## YPtGa5 (space group P4/mmm), (112) face
r²SCAN results
surface energy σ: 0.88 J m⁻²

## rock-salt yttrium(III) nitride (space group Fm-3m)
r2SCAN, quasi-harmonic to first order results
r²SCAN orientation-averaged coefficient of linear thermal expansion at room temperature: 8.5 ×10⁻⁶ K⁻¹
r2SCAN average linear TEC in the range 300–1000 K: 9.4 ×10⁻⁶ K⁻¹
mode-averaged Grüneisen parameter at room temperature calculated with the r²SCAN functional: 1.81
thermal pressure coefficient αK_T at room temperature calculated with r²SCAN: 4.24 MPa/K